DFT results

[r2SCAN+U] MgNi2O4 [I4_1/a, No. 88], 600 K: median free path (heat carriers) = 36 nm, median speed (heat carriers) = 4.1 km/s, median lifetime (heat carriers) = 7.9 ps
[DFT (r2SCAN)] GdTa3O9 [C2/m], at 600 K: median free path (heat carriers) = 10 nm, median speed (heat carriers) = 2.8 km/s, median lifetime (heat carriers) = 3.3 ps
[r2SCAN+U] InMoO4 [C2/c, No. 15], 300 K: median free path (heat carriers) = 18 nm, median speed (heat carriers) = 2.9 km/s, median lifetime (heat carriers) = 5.8 ps
[DFT (r2SCAN)] CuF6Zn2 [P2_1/c, No. 14], 300 K: median free path (heat carriers) = 11 nm, median speed (heat carriers) = 2.2 km/s, median lifetime (heat carriers) = 4.1 ps
[DFT (r2SCAN)] AsCuGeS [R3m, No. 160], 600 K: median free path (heat carriers) = 80 nm, median speed (heat carriers) = 2.6 km/s, median lifetime (heat carriers) = 27 ps
[DFT (r2SCAN)] As2Hf3Ni4Sb2 [I-42m, No. 121], 600 K: median free path (heat carriers) = 30 nm, median speed (heat carriers) = 2.5 km/s, median lifetime (heat carriers) = 9.7 ps
[DFT (r2SCAN)] silver trifluoride (AgF3) [Pnma, No. 62], 300 K: median free path (heat carriers) = 4.9 nm, median speed (heat carriers) = 2.5 km/s, median lifetime (heat carriers) = 2.1 ps
[DFT (r2SCAN)] Mn2CrVSe6 [R3], at 300 K: median free path (heat carriers) = 38 nm, median speed (heat carriers) = 2.3 km/s, median lifetime (heat carriers) = 16 ps